| Formula | Space group | System | Functional | Remark | Diffusion activation energy at the equilibrium vacancy concentration under Hf-rich conditions [eV] | Diffusion activation energy at the equilibrium vacancy concentration under C-rich conditions [eV] |
|---|---|---|---|---|---|---|
| HfC | Fm-3m | Os migration by the vacancy mechanism, on Hf's site, paired with a vacancy of Hf, rich limits set by the pure elements or spontaneous vacancies, ignoring other compounds | RPBE on r²SCAN geometries | the same calculation in r2SCAN missed its lab check; a lower path may be missing; diffusion in real samples may be far faster | 11.11 | 9.99 |